Simulation summary

Task: estimate the transition-state theory on r2SCAN+rVV10 result for the reaction O-H* + TiCl4 → O-TiCl3* + HCl at a full inhibitor layer of bis(dimethylamino)dimethylsilane (bound by SiMe2(NMe2)2 + H* → SiC4H12N* + C2H7N; 2.1 per nm²), less one molecule per cell, on amorphous SiO2 with 4.1 OH per nm² (1.45 nm² cell, gas at 10 Pa) (remark: not checked against measurements; one patch of a glass that a learned potential made; the reference layer relaxed to a lower form; the slab has a lower form; with estimated vibrations).
Answer: Arrhenius-form activation energy for release of the gaseous product from the surface at 250 °C 0.28 eV, log10(A_des / s⁻¹) for the gaseous product at 250 °C 15.2 and log10 k_des (k_des in s⁻¹) for the gaseous product at 250 °C 12.5

Task: estimate the PBE0-D3(BJ)//ωB97X-D3(BJ) result for the gas-phase dissociative electron attachment e⁻ + SiCl2(NHMe2) → SiCl2⁻ + HNMe2 (remark: not checked against measurements).
Answer: Eth (thermochemical, 0 K) -0.05 eV

Task: estimate the RPBE//rev-vdW-DF2 result for SiBrCl adspecies on the Si termination of C54 TiSi2(111) (remark: the same calculation in rev-vdW-DF2 missed its lab check; some starts fell apart, so it may be short-lived).
Answer: formation energy w.r.t. HCl(g) + SiH4(g) + HBr(g) + H2(g) -1.38 eV

Q: What does LDA on r2SCAN+rVV10 geometries give for a free-standing (110)-cut slab of CaF₂-type CeO2 (Fm-3m) containing 8 cation planes (HF coverage of 4 per 42 Å² on each side) (remark: not checked against measurements)?
A: The surface energy γ (mean of both faces, relative to the crystal and free HF at 0 K) is -1.15 J/m2, the energy relative to the bulk cubic (fluorite, Fm-3m) phase and free HF at 0 K is -372.8 meV per cation and the [E(slab + n HF) − E(bare slab) − n E(HF)]/n is -1.617 eV.

Task: estimate the ωB97X-D3(BJ) result for the gas-phase protolysis WOCl4 + (CH3)2NNH2 → WO(CH3N(CH3)NH)Cl3 + HCl.
Answer: molar reaction entropy ΔrS at T = 298 K and p = 1 bar -36.6 J/(mol K) and ZPE correction to ΔH_rxn -8.3 kJ mol⁻¹

Task: estimate the LAK on r2SCAN geometries result for a Zn atom (bonded to 4 O; 3.69 Å from the defect) at an O vacancy (charge 0; the missing O was bonded to 1 Ga and 2 Zn; nearest metals Ga at 1.4 Å, Zn at 1.6 Å, Zn at 2.4 Å, Zn at 3.2 Å and In at 3.5 Å) in amorphous InGaZnO4 of low density (5.24 g/cm³) (remark: such values missed their lab check; a learned potential made the glass).
Answer: zinc-67 quadrupolar coupling C_Q -25.5 MHz

Q: What does ωB97X-D3(BJ) give for the metathesis reaction NiCl2 + Si2H6 → NiHCl + SiH3SiH2Cl in the gas phase?
A: The new Ni–H bond length in the first product is 1.52 Å, the Ni–H Mayer bond order in the first product (new bond) is 0.96, the q_Ni (Hirshfeld, product 1) is 0.42 e, the distance between the newly bonded Si and Cl atoms in the second product is 2.06 Å, the MBO of the newly formed Si–Cl bond in product 2 is 1.11 and the q(Si) (Hirshfeld, reaction site, second product) is 0.25 e.

Q: What does PBE0-D3(BJ)/SMD//B3LYP-D4 give for Si(OH)2F–OSiH3 + H2O (aqueous Si–O cleavage assisted by H2SO4, SiO2 cluster model) (microsolvated by 3 additional H2O, c(preassociated etchant) = 1 mol/L, competing associative path, not the lowest path found) (remark: this method missed its lab check)?
A: The ΔG‡(25 °C, largest rise from reactants or any earlier minimum) is 66.5 kJ mol⁻¹.

Task: estimate the PBEsol ΔSCF on r2SCAN+rVV10 geometries result for a surface O atom (bonded to H and 2 Hf; level with the surface's top heavy atom; one of 4 alike) of hydroxylated m-HfO2(001) at a bridging OH coverage of 7.6 nm⁻² (remark: its lab check passed, but had no case like this).
Answer: O 1s BE (vs. E_vac, one-point calibration to experiment) 536.48 eV and O 1s binding energy shift relative to the substrate peak 1.08 eV

Q: What does transition-state theory with Eckart tunneling on PW6B95-D3(BJ)//ωB97X-D3(BJ) give for the gas-phase allyl/hydride exchange Ni(C3H5)Cp + SiH2Cl2 → Ni(H)Cp + SiHCl2CH2CHCH2 (remark: not checked against measurements; needs a change of spin, so may be far slower)?
A: The log10(k∞/cm³ molecule⁻¹ s⁻¹) at 100 °C on the triplet surface is -25.0, the log10(k∞/cm³ molecule⁻¹ s⁻¹) at 200 °C on the triplet surface is -22.8, the log10(k∞/cm³ molecule⁻¹ s⁻¹) at 300 °C on the triplet surface is -21.4 and the log10(k∞/cm³ molecule⁻¹ s⁻¹) at 400 °C on the triplet surface is -20.4.

Q: What does TASK give for theta-TaN in P-6m2 (remark: not checked against measurements)?
A: The ρ₀λ product along a (constant mean free path approximation) is 223 ×10⁻¹⁶ Ω m², the c-axis ρ₀λ figure of merit in the constant-mean-free-path approximation is 435 ×10⁻¹⁶ Ω m² and the ρλ averaged over directions at constant λ is 266 ×10⁻¹⁶ Ω m².

Task: estimate the transition-state theory on optB88-vdW//r2SCAN+rVV10 result for the reaction [C4H9S]* + MoOF4 → F* + [C4H9S]MoOF3* at a full inhibitor layer of butanethiol (bound by BuSH → C4H9S* + ½ H2; 5.9 per nm²), less one molecule per cell, on Mo(110) (clean surface) (10 Pa gas pressure, 1.54 nm² cell) (remark: not checked against measurements; a structure isn't fully relaxed; from a constrained structure, not a true saddle; its electronic state is in doubt; the adsorbed precursor is ionized, so this holds only at about one per cell; the top may be a constrained point on the way into the layer; with estimated vibrations).
Answer: log10(r_net / s⁻¹) per site at 250 °C, competing reactions neglected 4.2, log10(r_net / s⁻¹) per site at 400 °C, competing reactions neglected 4.2 and log10(r_net / s⁻¹) per site at 550 °C, competing reactions neglected 4.0

Q: What does PBEsol give for antipolar orthorhombic (Pbca) HfO2 with Lu on 3.12% of the cation sites and Ta on 3.12% of the cation sites (stress-free, one quasi-random Hf30LuTaO64 cell) (remark: not checked against measurements)?
A: The calculated VBM–CBM gap (counting any defect levels) is 3.76 eV.

Task: estimate the optB88-vdW//rev-vdW-DF2 result for an adlayer of atomic N on Si-terminated hexagonal MoSi2(10-11) (1.07 nm² cell) (remark: not checked against measurements; the surface itself rearranges; a forced packing, past saturation).
Answer: average formation energy per adsorbate at a coverage of 15.0 nm⁻², relative to gas-phase N2 -0.76 eV

Q: What does r2SCAN+rVV10 give for the reaction N-H* + MoO2Cl2 → N-MoO2Cl* + HCl at a full inhibitor layer of benzoic acid (bound by PhCOOH + NH2* → C7H5O2* + NH3; 4.3 per nm²) on NH2/NH-terminated amorphous Si3N4 (4.3 NH2/nm², 4.3 NH/nm²) (1.16 nm² of surface per supercell) (remark: an unconfirmed saddle; one patch of a glass that a learned potential made; the slab has a lower form)?
A: The Bader charge on the reacting N atom in the transition state is -1.97 e, the Bader charge on the reacting H atom in the transition state is 0.41 e, the Bader charge on the reacting Mo atom in the transition state is 2.49 e and the Bader charge on the reacting Cl atom in the transition state is -0.46 e.

Task: estimate the HSE06+rVV10 on r2SCAN+rVV10 geometries result for one Li atom on free-standing monolayer 1H-MoS2 with three empty S columns about one ring (where it lands, in a periodic sheet of 75 atoms).
Answer: HOMO energy relative to the vacuum level on the atom's side -5.74 eV and energy of the lowest unoccupied state referenced to the atom-side vacuum level -4.89 eV

Task: estimate the r2SCAN+rVV10//rev-vdW-DF2 result for monoclinic Pt6Si5 in P21/m, monoclinic.
Answer: enthalpy of formation at 298 K (harmonic approximation) -0.704 eV/atom

Q: What does HSE06 give for the boron–vacancy pair moving on the gallium sublattice in wurtzite GaN in P63mc, hexagonal (path: the lowest for long-range travel, charge -3) (remark: a rival form or path lies close; not checked against measurements)?
A: The migration volume ΔVm = ∂Em/∂P is 6.9 Å³, the strain derivative of the migration barrier for biaxial strain in the (001) plane (tensile positive) is -179 meV/%, the smallest signed change in migration barrier per unit tensile strain over all orientations, uniaxial stress along [100] is -109 meV/% and the highest change in migration barrier per unit tensile strain over all orientations, uniaxial stress along [100] is -6 meV/%.

Task: estimate the rev-vdW-DF2 result for CCCC/NbSi2(10-12) (Si-terminated).
Answer: shortest C–Si bond length between adsorbate and surface 1.81 Å, shortest C–Nb bond length between adsorbate and surface 2.24 Å and max. C-C bond length (adsorbate) 1.48 Å

Q: What does HSE06 ΔSCF on r2SCAN geometries give for a metal with a share of the trapped electrons at interstitial H (charge -1; with two electrons trapped on metals) in amorphous In-Ga oxide (In:Ga = 1:2) (remark: not checked against measurements; a learned potential made the glass; some sites may ionize in a larger cell; most sites include a lasting rearrangement of the glass; most sites are probably less stable than at charge +1)?
A: The 1-sigma scatter of the In 3d core-electron binding energy shift (ΔCEBE) across 12 sites where the atom concerned is indium is 0.42 eV.

Q: What does ωB97M-V/SMD//B3LYP-D4 give for HF attack on a Si(OSiH3)(OH)2-OSiH3 cluster representing SiO2 with Si–O bond rupture in aqueous medium (associative pathway, 6 additional explicit waters, etchant concentration 1 mol/L) (remark: this method missed its lab check)?
A: The Eel(reactant complex) − Eel(separated reactants) is -57.3 kJ mol⁻¹, the ΔE_elec of TS1 (Si-F formation) vs. separated reactants is -24.6 kJ mol⁻¹, the electronic energy change from the separated reactants to the first intermediate (adduct) is -49.0 kJ mol⁻¹, the electronic energy of TS2 (2 H transfers) relative to the separated reactants is -38.9 kJ mol⁻¹, the Eel(INT2, adduct) − Eel(separated reactants) is -44.1 kJ mol⁻¹ and the electronic energy of TS3 (Si-O bond cleavage) relative to the separated reactants is -42.0 kJ mol⁻¹.

Q: What does optB88-vdW//rev-vdW-DF2 give for Al(C2H5)(acac) adsorbed on Al-terminated RuAl(100) (acac: acetylacetonate) (remark: the same calculation in rev-vdW-DF2 missed its lab check)?
A: The E_f (vs. Al(s), CH4(g), H2O(g), H2(g)) is 2.18 eV.

Task: estimate the rev-vdW-DF2 result for scission of surface-bound CHCCHCC into surface-bound CHCC and CHC on the Al/Co termination of CoAl(110) (remark: this method missed its lab check).
Answer: transition-state energy relative to the adsorbed reactant 1.64 eV

Task: estimate the transition-state theory on rev-vdW-DF2//r2SCAN+rVV10 result for the reaction Ru(tmm)(CO)3 → Ru(tmm)(CO)2* + CO* (Ru(tmm)(CO)3 = tricarbonyl(trimethylenemethane)ruthenium) at a full inhibitor layer of trichloro(propyl)silane (bound by Si(nPr)Cl3 → SiC3H7Cl* + 2 Cl*; 1.3 per nm²), less one molecule per cell, on Ru(0001) (clean surface) (10 Pa gas pressure, 1.57 nm² cell) (remark: not checked against measurements; the inhibitors move aside, over an unknown barrier; the product can fall back, so it assumes a further step that takes 1 s; with estimated vibrations).
Answer: log10(r_net / s⁻¹) per site at 150 °C, competing reactions neglected 2.3, log10(r_net / s⁻¹) per site at 250 °C, competing reactions neglected 1.8 and log10(r_net / s⁻¹) per site at 350 °C, competing reactions neglected 1.5